Calculated properties

| Formula | Symmetry | Case | Functional | Remark | Result |
|---|---|---|---|---|---|
| BiRuFe$_{2}$O$_{6}$ | No. 146 | - | GGA-PBE | doubtful: it includes the strain energy of another functional's geometry | formation energy per atom -1.10 eV per atom |
| ordered CdS$_{0.8}$Se$_{0.2}$ | No. 44 | under uniaxial strain of +2.4% in the [001] direction | PET-MAD-S 1.6 (machine-learned potential) | - | volume per atom 26.1 Å^3/atom |
| Hf$_{2}$N$_{2}$Se | No. 164 | - | SevenNet-0 (machine-learned potential) | - | formation energy per atom -1.71 eV per atom |
| LiSnO$_{3}$ | No. 99 | - | r²SCAN | - | density of states within about 0.2 eV of the Fermi energy 0.662 states/eV per atom |
| Hg$_{6}$S$_{3}$Se$_{2}$Te | No. 156 | - | Stillinger-Weber (force field) | - | frequency of the lowest Γ-point optical mode (negative values denote imaginary frequencies) 22.38 cm^-1 |
| InGaAlP3 | Imm2 | +1% biaxial strain in the (001) plane | r²SCAN | - | conduction-band effective mass 0.38 m_e |
| ordered PbSe$_{0.5}$Te$_{0.5}$ | No. 6 | -3% biaxial strain parallel to (010) | r²SCAN | - | volume per atom 31.0 Å^3/atom |
| Pd$_{3}$Cd$_{3}$Sb$_{2}$ | No. 6 | +2% biaxial strain parallel to (010) | GGA-PBEsol | - | maximum distance from Sb to its first-shell neighbors 3.302 Å; strain perpendicular to the (010) plane -2.627 % |